DFT results

Formula	Space group	System	Method	Remark	Result
orthorhombic Zn4Pt4La3	Immm, no. 71	r2SCAN structure, axes a < b < c	PBEsol	-	G/A (ballistic) across (111) 0.472 ×10¹⁵ S/m²
Ag single atom on defective free-standing 1H-MoSe2 monolayer with a four-atom vacancy (1 Mo + 3 neighbouring Se) cut from the upper side	-	at its deepest site	r2SCAN+rVV10	-	z − z_mid, with z_mid the mid-plane of the sheet -0.28 Å; Bader charge on the Ag atom 0.15 e; m_Hirshfeld(Ag) 0.04 Bohr magnetons; total spin magnetic moment 1 Bohr magnetons; nearest-neighbour Ag–Se distance 2.47 Å; nearest-neighbour Ag–Mo distance 3.13 Å
Cl substituting for Cu at the coincidence interface of Al-terminated θ-CuAl2(001) with O-terminated α-quartz SiO2(0001)	-	substituting for Cu 1.3 Å from the interface plane, one solute atom per 1.08 nm², matched at 3:5 surface cells, rotated by 15°, SiO2 strained by 3.5% and -0.4%	r²SCAN	not checked against measurements; an idealized interface, with no sites tried inside the SiO2; the partner has distorted; a lower structure may exist; the solute relaxes over 1 Å off that site	segregation energy relative to a substitutional site in bulk CuAl2 (negative = favorable segregation) -1.92 eV
bond-breaking step that turns adsorbed HCN into adsorbed CH plus nitrogen adatom on Al/Ir-terminated IrAl(110)	-	-	r2SCAN+rVV10//rev-vdW-DF2	not checked against measurements	reaction energy at infinite separation of the adsorbed species 0.42 eV